DFT results

compound & method & C-H bond length within the adsorbate [Å] & C-Si bond length within the adsorbate [Å] & longest Si-F bond length within the adsorbate [Å] \\
\hline
SiF$_3$CH$_3$ on the Ni/Si-terminated NiSi(010) surface (b < a < c setting) & rev-vdW-DF2 & 1.10 & 1.83 & 1.60 \\